PET-OMat corrected by r2SCAN run on triclinic MgVO3 (P-1), temperature: 1200 finished: magnitude of the mean linear thermal expansion coefficient from 300 to 1200 K = 10.4 ppm/°C